Simulation summary

CaCuAg<sub>2</sub>Al<sub>2</sub> (Cmmm, orthorhombic) by r2SCAN => CIE L* 80, CIE 1976 a* coordinate -2, b* value 3, CIE 1976 a,b chroma 4
ScTa(PO<sub>4</sub>)<sub>2</sub>(SO<sub>4</sub>) (Cc, monoclinic) by r²SCAN shifted to the HSE06 gap => 589 nm refractive index for polarization 15° off the c-axis 1.70, refractive index n<sub>b</sub> at 589 nm 1.70, n (λ = 589 nm, E at 20° to a) 1.71
Sr<sub>3</sub>LaP<sub>3</sub> (P2<sub>1</sub>3, cubic) by r²SCAN+rVV10 => C<sub>11</sub> 102 GPa, C<sub>12</sub> 21.0 GPa, C<sub>44</sub> 23.8 GPa
LiIr<sub>5</sub>Be<sub>6</sub> (Immm, orthorhombic) by r2SCAN => zz component of the Li electric-field-gradient tensor in its principal axis system -0.06 ×10²¹ V/m², Li quadrupolar asymmetry parameter η<sub>Q</sub> 0.85, Li quadrupolar coupling constant C<sub>Q</sub> (absolute value) 0.061 MHz, highest Li NQR frequency 0.034 MHz
SrThV<sub>2</sub>O<sub>8</sub> (I-4m2, tetragonal) by r2SCAN => splitting of the top two valence bands 0.00 eV
ScPd<sub>2</sub>AgGa<sub>2</sub> (P-3m1, trigonal) by r2SCAN => Ga quadrupolar coupling constant C<sub>Q</sub> (absolute value) 37.5 MHz, highest Ga NQR frequency 18.8 MHz
La<sub>2</sub>Ga<sub>2</sub>Sn (P4/mbm, tetragonal) by r2SCAN => interband contribution to ε<sub>2</sub> at 3 eV 15, interband contribution to ε<sub>2</sub> at 5 eV 7.4
Na<sub>2</sub>ZrSnSe<sub>4</sub> (P2/m, monoclinic) by r²SCAN+rVV10 => D(E<sub>F</sub>) with spin-orbit interaction 0.08 per eV per atom
YRh<sub>2</sub>Ge<sub>2</sub> (I4/mmm, tetragonal) by r2SCAN => closest Rh–Ge contact distance 2.44 Å, closest Y–Ge contact distance 3.17 Å
La<sub>4</sub>AuIn<sub>12</sub> (Im-3m, cubic) by r2SCAN => avg. Bader charge (La) 1.30 e, avg. Bader charge (Au) -1.00 e, avg. Bader charge (In) -0.35 e
SrPu<sub>2</sub>H<sub>8</sub> (C2/m, monoclinic) by r2SCAN => DOS effective mass m<sub>d</sub>* of the conduction band 27 m_0, effective DOS N<sub>c</sub> (T = 300 K) 3.6e+21 cm^-3, energy difference from the first conduction band to the next with the same spin 0.11 eV, effective mass of a hole (m*<sub>h</sub>) 15 m_0, DOS effective mass m*<sub>DOS</sub> (holes) 18 m_0, effective valence band density of states (300 K) 2e+21 cm^-3
Ru<sub>2</sub>TiGe (P4/mmm, tetragonal) by r2SCAN => enthalpy of formation -0.68 eV atom⁻¹
Y<sub>2</sub>TaPt<sub>4</sub>Ga<sub>3</sub> (P-4m2, tetragonal) by r2SCAN => ⟨V<sub>Bader</sub>⟩(Y) 15.5 Å^3, ⟨V<sub>Bader</sub>⟩(Ta) 15.4 Å^3, ⟨V<sub>Bader</sub>⟩(Pt) 24.4 Å^3, ⟨V<sub>Bader</sub>⟩(Ga) 14.2 Å^3
rosickyite (elemental sulfur) by r²SCAN+rVV10 => theoretical band gap 2.32 eV [observed: S (native sulfur, Fddd): band gap = 2.6 eV (approximate)]
Mg<sub>2</sub>TaPt<sub>9</sub> (P4/mmm, tetragonal) by r2SCAN => maximum ρλ over the transport axes 15.5 ×10⁻¹⁶ Ω m²
FeGeOS (P2<sub>1</sub>2<sub>1</sub>2<sub>1</sub>, orthorhombic) by HSE06 => theoretical band gap 2.25 eV